We ran r2SCAN on RaSr2S3 [P-3m1] and found that its E$_{f}$ is -2.4 eV per atom.

We ran HSE06 on Sr$_{2}$AsCl [R-3m, no. 166] and found that its E$_{f}$ is -1.8 eV per atom.

When K$_{2}$Ni$_{4}$Te$_{3}$Se [Amm2, no. 38] is calculated with HSE06, the E$_{f}$ is -0.5 eV per atom.

We ran r2SCAN on ordered Hf$_{0.2}$Ti$_{0.8}$N [I4/mmm, no. 139] and found that its E$_{f}$ is -1.9 eV per atom.

When Pd$_{4}$CuSn [C2/m, no. 12] is calculated with BEEF-vdW (remark: doubtful: it includes the strain energy of another functional's geometry), the E$_{f}$ is -0.3 eV per atom.

We ran r2SCAN+rVV10 on a 2D sheet of AlGeTe$_{3}$ [Cmc2$_{1}$, no. 36] (1L nanosheet) and found that its E$_{f}$ is -0.2 eV per atom.

When WMoIrAg [Pmma, no. 51] is calculated with LDA (remark: doubtful: it includes the strain energy of another functional's geometry), the E$_{f}$ is 0.1 eV per atom.

We ran MACE-MPA-0 (machine-learned potential) on BaSr3Ag4As2Sb2 [Cm] and found that its E$_{f}$ is -0.8 eV per atom.